Interstitial W in monoclinic HfO2 in P21/c was studied in DD-RSH-CAM, where its d_min(W–O), q = -1 equals 2.10 angstrom and its d_min(W–O), q = -2 equals 2.11 angstrom.
Within r2SCAN ΔSCF on r2SCAN+rVV10 geometries, a Ti atom (bonded to 4 F, and to O of the surface) of intact adsorbed TiF4 on SiO2(101) (α-cristobalite, OSiMe3: 2.4 nm⁻², OH: 2.4 nm⁻²) (coverage = 0.61/nm2) (remark: not checked against measurements; one of several forms of this termination; less sure for a transition metal in a compound) is found to have a Ti 2p3/2 initial-state shift vs. Ti bound to 4 F in TiF4(g) of -0.66 eV.